DFT results

According to r2SCAN with HSE06 band edges, a substitutional scandium impurity at the zirconium site in monoclinic zirconium(IV) oxide (in the growth that favours it most) has an energy of defect formation with the Fermi level at the gap centre of -0.03 eV.
At the DFT-r2SCAN level, the (110) face of Na₅WO₄N (space group Cmc2₁, orthorhombic) (terminated by a half-occupied layer of Na, with N, O, a half-occupied layer of Na and NaWO beneath, from the bulk band edges) shows an electron affinity χ of 0.5 eV.